DFT results

intermetallic ThRh3Ag2 (P-3m1)
functional: r²SCAN
net spin moment: 0.00 Bohr magnetons per atom

Cu23O12 (copper oxide) (P-1)
functional: r²SCAN
net spin moment: 0.00 Bohr magnetons per atom

As2InLa2SbSm (P4/nmm)
functional: r²SCAN
remark: 4f moments left out
net spin moment: 0.00 Bohr magnetons per atom

KCuCO3 (Cmce)
functional: r²SCAN
net spin moment: 0.00 Bohr magnetons per atom

double perovskite Ba2O6SbY
functional: r²SCAN
net spin moment: 0.00 Bohr magnetons per atom

BaLaY4O8 (barium lanthanum yttrium oxide) (Pmn21)
functional: GGA-PBEsol
net spin moment: 0.00 Bohr magnetons per atom

Cu6As (copper arsenide) (P63/m)
functional: r²SCAN
net spin moment: 0.00 Bohr magnetons per atom

LaO6SrTaZn (P21)
functional: HSEsol
net spin moment: 0.00 Bohr magnetons per atom

hafnium digermanide (HfGe2) (P6222)
functional: r2SCAN+rVV10
net spin moment: 0.00 Bohr magnetons per atom

PdZn15Ge8Si8As32 (P-4)
functional: r2SCANh
net spin moment: 0.00 Bohr magnetons per atom

sinoite (disilicon dinitride oxide)
functional: GGA-PBEsol
net spin moment: 0.00 Bohr magnetons per atom

diboron trisulfide (B2S3) (C2/m)
functional: optB86b-vdW
net spin moment: 0.00 Bohr magnetons per atom